Simulation summary

Crystal  Symmetry  Case  Theory  Remark  E_form [eV]
HfAg3S4  #215  neutral Ag_{Hf} defect, relative to the pure elements, supercell of 32 atoms  PET-MAD-S 1.6 (machine-learned potential)  -  7.29
ZrTa2Ir2Ga2  #166  neutral Ir_{Ta} defect, relative to the pure elements, supercell of 28 atoms  HSE06  doubtful: it includes the strain energy of another functional's geometry  0.19
GeSi6C6Sn  #8  neutral C_{Si} defect (site 1 of 6), relative to the pure elements, supercell of 28 atoms  r²SCAN  -  4.91
B4PAs2Sb  Pmm2  neutral As-on-Sb antisite, 32-atom cell, from the pure elements  HSE06  doubtful: it includes the strain energy of another functional's geometry  -1.14
TiRh2Al8  Immm  neutral Al vacancy (next to 7 Al, 3 Rh and 1 Ti), 33-atom cell, from the pure elements  PET-MAD-S 1.6 (machine-learned potential)  -  1.85
BaThP2O8  C2/c  neutral O vacancy (site 3 of 4), 48-atom cell, from the pure elements  r2SCAN+D3(BJ)-ATM  doubtful: the cell isn't fully relaxed  5.06
Sc3Ti2TaN6  #12  neutral Sc_{Ti} defect, relative to the pure elements, supercell of 36 atoms  HSE06  doubtful: it includes the strain energy of another functional's geometry  -0.62
Ni6In2C  #225  neutral V_{In} defect, relative to the pure elements, supercell of 36 atoms  TM  doubtful: it includes the strain energy of another functional's geometry  2.74
Ba6ZrS8  #225  neutral V_{S} defect (6-fold site), relative to the pure elements, supercell of 30 atoms  SevenNet-l3i5 (machine-learned potential)  -  3.75
Cd3ZnTe4  Pmc21  neutral Te vacancy (site 4 of 4), 32-atom cell, from the pure elements  HSE06  doubtful: it includes the strain energy of another functional's geometry  3.04
BaAg2GaGe  #129  neutral V_{Ba} defect, relative to the pure elements, supercell of 30 atoms  r²SCAN  -  3.72
YNi2Al3  #191  neutral V_{Y} defect (18-fold site), relative to the pure elements, supercell of 36 atoms  AM05  doubtful: it includes the strain energy of another functional's geometry  4.42
Mg3Zn2Sn  #123  neutral V_{Zn} defect, relative to the pure elements, supercell of 54 atoms  BLYP  doubtful: it includes the strain energy of another functional's geometry  0.04
Pd2Ni2AgIn5  P3m1  neutral Ni vacancy (site 2 of 2), 30-atom cell, from the pure elements  r²SCAN  -  0.32
MnPt3Ni8  #10  neutral Ni_{Pt} defect (next to 12 Ni), relative to the pure elements, supercell of 24 atoms  MACE-MPA-0 (machine-learned potential)  -  0.44
MgScNO  P4/mmm  neutral O vacancy, 32-atom cell, from the pure elements  r2SCAN+rVV10  doubtful: it includes the strain energy of another functional's geometry  7.18
HfTa2V3C6  #99  neutral Vac_{Ta} defect (site 1 of 2), relative to the pure elements, supercell of 48 atoms  SG4  doubtful: it includes the strain energy of another functional's geometry  5.44
In6AlP6Sb  R3m  neutral Al-on-P antisite (site 5 of 6), 42-atom cell, from the pure elements  PET-OMat-S (machine-learned potential)  -  2.41
Cu2Ni3Ge2  #166  neutral V_{Cu} defect, relative to the pure elements, supercell of 28 atoms  SOGGA  doubtful: it includes the strain energy of another functional's geometry  1.04
ScZr4Se8  #166  neutral V_{Se} defect (3-fold site), relative to the pure elements, supercell of 26 atoms  HSE06  doubtful: it includes the strain energy of another functional's geometry  3.96
MgCd2ZnSe4  #111  neutral Zn_{Cd} defect, relative to the pure elements, supercell of 32 atoms  PET-OMAD-S (machine-learned potential)  -  -0.15
Cs2BaThS4  P2/m  neutral S-on-Th antisite, 32-atom cell, from the pure elements  HSE06  doubtful: it includes the strain energy of another functional's geometry  9.12
Nb4Pt5Sn5  #82  neutral Nb_{Sn} defect (4-fold site), relative to the pure elements, supercell of 28 atoms  r²SCAN  -  2.90
Pd3Ni  #123  neutral Ni_{Pd} defect (next to 4 Ni and 8 Pd), 32-site supercell, μ_Pd at the Pd-rich limit  PET-OMat-S (machine-learned potential)  -  0.18
Sn3Ge9Si2  #1  neutral Si_{Sn} defect (site 1 of 3), relative to the pure elements, supercell of 28 atoms  r2SCAN+SOC  doubtful: it includes the strain energy of another functional's geometry  0.00
Sr4Zn3Ge  #25  neutral V_{Zn} defect (site 1 of 3), relative to the pure elements, supercell of 32 atoms  HSE06  doubtful: it includes the strain energy of another functional's geometry  0.57
Ga2Al2NP3  P3m1  neutral N-on-Al antisite (next to 4 P), 32-atom cell, from the pure elements  HSE06  doubtful: it includes the strain energy of another functional's geometry  4.82
ordered Ba0.75Sr0.25Au  #229  neutral V_{Sr} defect, relative to the pure elements, supercell of 32 atoms  HSE06  doubtful: it includes the strain energy of another functional's geometry  1.25
MgScIr4Ga2  #123  neutral Ga_{Mg} defect, relative to the pure elements, supercell of 32 atoms  r2SCAN+SOC  -  -0.27
Zn3In2Ge3N8  #6  neutral V_{N} defect (site 2 of 8), relative to the pure elements, supercell of 32 atoms  r²SCAN  -  3.02
Ge5Si  #5  neutral Cu_{i} defect, 48-site supercell, μ_Si at the Si-rich limit  PBEsol  -  0.77
PdZrMoSe6  Cm  neutral Se vacancy (site 4 of 6), 27-atom cell, from the pure elements  r2SCAN+SOC  doubtful: it includes the strain energy of another functional's geometry  0.87